{"formula": "Ca₃PdAl₃Ge₂ (101̄0)", "sg": "P6̄2m", "case": "6.0 Å film", "xc": "r2SCAN", "mean distance to the nearest neighbour [Å]": 2.785, "distance between the film's outermost nuclei [Å]": 5.241, "shortest distance between two atoms [Å]": 2.673}
{"formula": "TaNbCu3Al3", "sg": "P4mm", "case": "Au substituting for Cu (next to 2 Al, 6 Cu, 2 Nb and 2 Ta), 1 in 12", "xc": "PBEsol", "density of states within about 0.4 eV of the Fermi level [states/eV per atom]": 0.549}
{"formula": "MgTiIrGa (110)", "sg": "F4̄3m", "case": "10.9 Å film", "xc": "HSEsol+SOC", "computed band gap [eV]": 0.00}
{"formula": "VAl₁₂ (001)", "sg": "Im3̄", "case": "11.3 Å film", "xc": "PBEsol", "work function [eV]": 4.14}
{"formula": "Be₂Zn₂TeS₃", "sg": "Cm", "xc": "PBEsol", "volume [Å³ per atom]": 18.5}
{"formula": "La₂ScRh₄Ge₃", "sg": "C222", "xc": "PBEsol", "density of states within about 0.4 eV of the Fermi level [states/eV per atom]": 0.608}
{"formula": "Rb₂KCoH₆", "sg": "Fm3̄m", "xc": "r2SCAN", "lattice constant a [Å]": 8.359}
{"formula": "W4Al3InO16", "sg": "P-1", "xc": "r2SCAN", "formation energy [eV per atom]": -2.42}
{"formula": "BaSrTi₂Sn₄O₁₂", "sg": "I4mm", "xc": "AM05", "remark": "doubtful: it includes the strain energy of another functional's geometry", "formation energy [eV per atom]": -2.22}
{"formula": "La3PAs2", "sg": "Immm", "case": "(001) surface, 6.4 Å film", "xc": "PBEsol", "work function [eV]": 3.44}
{"formula": "FeIr₂Rh (100)", "sg": "I4̄m2", "case": "3.8 Å film", "xc": "PBEsol", "magnetic moment [μB per atom]": 0.91}
{"formula": "ordered W₀.₇₅Mo₀.₂₅C (100)", "sg": "Imm2", "case": "5.8 Å film", "xc": "PBEsol", "work function [eV]": 4.62}